At the HSE06 level, an Al-for-Hf substitution (Al_Hf) in baddeleyite-type HfO₂ (charge +1, spin 1, about C1 symmetry, nucleus: Hf with 7 O at 2.03 to 2.25 Å, 2.25 Å from the atom with the most spin) (remark: a lower, rearranged state exists) shows a spin-up minus spin-down electron count in the atom's Voronoi cell of -0.020 electrons, a local s-channel spin population (PAW-sphere projection) of -0.001 electrons, a Np↑ − Np↓ in the atom's PAW sphere of -0.002 electrons and a d-orbital spin population in the atom's PAW sphere of -0.020 electrons.
According to r²SCAN+rVV10, B-substituted GaN in the zinc blende structure, with a B cation site fraction of 8.33% (stress-free, one quasi-random Ga44B4N48 cell) has a mean Ga charge state from Bader partitioning, positive for electron loss of 1.65 e, a mean B charge state from Bader partitioning, positive for electron loss of 2.19 e and a mean N charge state from Bader partitioning, positive for electron loss of -1.70 e.
At the LAK on r²SCAN geometries level, an O atom (of a hydroxyl; neighbours In at 2.24 Å (which has 6 O), In at 2.28 Å (5 O), In at 2.29 Å (6 O); H at 0.976 Å; 0.98 Å from the defect) at interstitial H (charge -1; as a hydroxyl; nearest metals In at 2.6 Å, In at 2.7 Å, Ga at 2.8 Å, In at 2.8 Å and In at 3.0 Å) in a-InGaO (In:Ga = 1:1) (remark: such values missed their lab check; a learned potential made the glass; the structure isn't a minimum in HSE06; metals trap two of the electrons, and in HSE06 such forms are almost never as stable as charge +1; includes a lasting rearrangement of the glass) shows a C_Q(¹⁷O) of -5.97 MHz and an electric field gradient asymmetry parameter of 0.15.
At the r²SCAN+rVV10//rev-vdW-DF2 level, Ru(tmm) adsorbed on Al-terminated RuAl(100) (tmm: trimethylenemethane) (remark: the same calculation in rev-vdW-DF2 missed its lab check) shows a formation energy E_f with respect to solid ruthenium and gaseous CH₄ and H₂ of 4.54 eV.
According to HISS + transition-state theory with r²SCAN prefactors, oxygen vacancy, amorphous InGaZnO₄, 3 K/ps cooling (remark: a learned potential made the glass; not checked against measurements) has a standard deviation over samples of the activation energy of the defect's diffusivity at charge +2, 100 to 400 °C of 0.19 eV.
At the r²SCAN + SOC + Boltzmann transport with a constant mean free path level, tetragonal SrNiSn₃ (space group I4mm) (r2SCAN structure) (remark: not checked against measurements) shows a [ρ(B) − ρ(0)]/ρ(0) (orbital, B ⊥ J, mean of three axes, Bλ = 100 T nm) of 2.1 %, a [ρ(B) − ρ(0)]/ρ(0) (orbital, B ⊥ J, mean of three axes, Bλ = 1000 T nm) of 50 %, a longitudinal orbital magnetoresistance Δρ/ρ at Bℓ = 100 T nm, averaged over three axes of 1.2 % and a longitudinal orbital magnetoresistance Δρ/ρ at Bℓ = 1000 T nm, averaged over three axes of 20 %.
At the r²SCAN+rVV10 level, wurtzite GaN with Ge on 12.5% of the cation sites and compensating vacancies on 4.17% of the cation sites (stress-free, one quasi-random Ga40Ge6N48 cell, single domain) (remark: not checked against measurements) shows a stiffness coefficient C11 of 338 GPa, a stiffness coefficient C12 of 124 GPa, a stiffness coefficient C13 of 89 GPa, a stiffness coefficient C33 of 371 GPa and a stiffness coefficient C44 of 91 GPa.
At the ωB97M-V//ωB97X-D3(BJ) level, gaseous Rh(CO)3 (name: tricarbonylrhodium) shows an RMS radius of the orbital vacated by vertical ionization of 1.8 Å.
According to HSE06 on r²SCAN geometries, a Ga atom (with a share of the trapped electrons; neighbours O at 1.83, 1.89 and 1.95 Å; nearest metal In at 2.63 Å; 2.14 Å from the defect) at an O vacancy holding one H (charge -1; as H on metal; the missing O was bonded to 2 In, 1 Ga and 1 Zn; nearest metals In at 2.1 Å, Zn at 2.1 Å, Ga at 2.1 Å, In at 2.2 Å and Zn at 3.3 Å) in amorphous multicomponent oxide with In, Ga and Zn cations in a mole ratio of 2:1:3 (remark: such values missed their lab check; a learned potential made the glass; metals trap two of the electrons, and in HSE06 such forms are almost never as stable as charge +1; includes a lasting rearrangement of the glass; the sign means little, as η is near 1) has a ⁷¹Ga quadrupolar coupling constant C_Q of 19.9 MHz and an electric field gradient asymmetry parameter of 0.88.
At the a mean-field microkinetic model on r²SCAN+rVV10//rev-vdW-DF2 (worse than guessing on published processes) level, TiAl thermal ALD (TiCl₄ → Al(CH₃)₃ → H₂) on Al-terminated gamma-TiAl(110) (doses: 10 Pa for 2 s then 100 Pa for 10 s then 100 Pa for 10 s, with 5 s purges) (remark: this model missed its lab check; saturation is unsure, as dense layers rebuild the surface; the slab's lower magnetic state isn't used; no growth of TiAl, with solid TiC favoured; that may be false, as this functional puts deposition too far uphill; not yet steady) shows a net Al atom uptake per ALD cycle at 100 °C of -0.021 atoms/nm² and a net Ti atom uptake per ALD cycle at 100 °C of 0.016 atoms/nm².
According to transition-state theory on rev-vdW-DF2//r²SCAN+rVV10, the reaction SiH3Me → SiH2Me* + H* (opening one of the surface's Si-Si bonds; SiH3Me = methylsilane) on Si(110), with one H on each top Si atom (1.25 nm² cell, gas at 10 Pa) (remark: this method missed its lab check on sticking probabilities; the product can fall back, so it assumes a further step that takes 1 s; with estimated vibrations) has a log10 of the site-normalised net rate (s⁻¹) at 150 °C, parallel reactions not considered of -26.0, a log10 of the site-normalised net rate (s⁻¹) at 250 °C, parallel reactions not considered of -21.0, a log10 of the site-normalised net rate (s⁻¹) at 350 °C, parallel reactions not considered of -19.2 and a log10 of the site-normalised net rate (s⁻¹) at 450 °C, parallel reactions not considered of -18.2.
At the PBE0-D3(BJ) on r²SCAN+rVV10 geometries level, the reaction Si-O + H2O → Si-OH + H-O of one molecule with one Si-O bond in organosilica glass (SiCOH) with Si:CH3 = 3:1 (model composition Si₃₀C₁₀O₅₅H₃₀) (at one 1.64 Å bond picked for a low transition state, with the attacked Si bonded to 3 O and 1 C, and the leaving O to 2 Si at an angle of 124° to the bond) (remark: not checked against measurements; the glass is a bond-switching model) shows a pre-reactive complex energy relative to the separated reactants (free molecule and empty glass) of -0.47 eV.
At the RPBE on rescaled rev-vdW-DF2 geometries level, substitutional H at the Si site 0.6 Å below the Co/Si-terminated CoSi(100) surface (H sits at the side of the vacancy, whose formation is included) (remark: the same calculation in rev-vdW-DF2 missed its lab check on pure metals) shows a segregation energy ΔE_seg referenced to a like site 4.4 Å beneath the surface (negative values favour this site) of -0.15 eV.
According to a collision-limit estimate on r²SCAN-D4//PBE0-D3(BJ), the gas-phase reaction GaCl2(hfac) → GaCl2 + hfac (hfac: hexafluoroacetylacetonato) (remark: not checked against measurements) has a log10 k∞ (s⁻¹), upper bound, 200 °C of -25.1, a log10 k∞ (s⁻¹), upper bound, 300 °C of -17.0 and a log10 k∞ (s⁻¹), upper bound, 400 °C of -11.3.
At the r²SCAN+rVV10//rev-vdW-DF2 level, H loss from SiH₃Cl* to give SiH₂Cl* and H* on the Si-terminated (210) facet of TiSi (axis convention b < c < a) (remark: the same calculation in rev-vdW-DF2 missed its lab check) shows an activation energy from the adsorbed reactant of 0.20 eV and a transition-state energy referenced to the vapor-phase reactant of -1.27 eV.
At the optB88-vdW//rev-vdW-DF2 level, the elementary step C₂H₅* → CH₃* + CH₂* on CoAl(110) with mixed Al/Co termination (remark: the same calculation in rev-vdW-DF2 missed its lab check) shows an activation energy from the adsorbed reactant of 1.13 eV.